DFT results

crystal & symmetry & functional & B_0 [GPa] \\
\hline
orthorhombic ordered Ga0.75Al0.25As0.25Sb0.75 & Pmm2 & DFT-PBEsol & 56 \\
trigonal Li2InO2F & P-3m1 & DFT-PBEsol & 88 \\